We ran PBEsol on CaRh₂GaSi (I4mm) and found that its ρ_0λ within the basal plane is 16.32 10⁻¹⁶ Ω m², its ρλ along the c-axis is 11.01 10⁻¹⁶ Ω m², its polycrystalline Poisson's ratio ν (Hill average) is 0.285, its longitudinal wave speed c_L in a polycrystal is 5.395 km/s, its polycrystalline shear wave velocity is 2.959 km/s and its Debye temperature (elastic) is 381.4 K.